Simulation summary

Compound; Symmetry; Case; Functional; Average volume per atom [Å³/atom]
Ag3NbS3Te; R3m; -; DFT (PBEsol); 26.9
Mn2Ni3Au3; Pmmm; -; DFT (r2SCAN); 14.0
SrCu3Ge4O12; Im-3; under biaxial strain of +1% in the (001) plane; DFT (r2SCAN); 9.7
Mg2Sc2O5; P6_3/mmc; -4.5% [1-100] uniaxial strain; hybrid DFT (HSE06); 12.1